DFT results

CaV4CoInSi (P4/mbm); r2SCAN meta-GGA; average volume per atom: 17 Å³/atom
BaBiCuF₇ (P1̄); r2SCAN meta-GGA; calculated direct band gap: 1.59 eV
Fe₃Ni (P6₃/mmc); r2SCAN meta-GGA; mass per unit volume: 7.97 g/cm³; ΔE vs. competing phases: 119 meV/atom; atomization energy per atom: 4.61 eV per atom; DOS at the Fermi level: 0.79 per eV per atom
Co₂In₂Si₃ (P3̄m1); r2SCAN meta-GGA; average volume per atom: 16 Å³/atom
Sc2SbS5 (P-1); r²SCAN+rVV10; formation energy from the elements: -1.4 eV per atom
FeSn2 (I4/mcm); r2SCAN meta-GGA; net magnetization: 0.0 Bohr magnetons per atom
C₁₀Mg₉N₂₀Tc (P3̄m1), double counting: fixed, bands: pbesol, kelvin: 600; PBEsol+DMFT at 600 K with a fixed double counting, paramagnetic; paramagnetic DMFT band gap: 0.0 eV; DMFT mass enhancement: 1.75; electronic specific heat coefficient γ per formula unit from dynamical mean-field theory: 16.0 mJ/(mol K²); largest persistent on-site moment along one axis in the paramagnetic DMFT solution: 0.54 μ_B; largest instantaneous local magnetic moment along one axis from DMFT: 1.45 μ_B
Ca₂SeY (P4/nmm), compare: mixture; DFT-LDA; DFT-LDA atomic volume: 31.23 Å³/atom; E_f (LDA): -0.942 eV per atom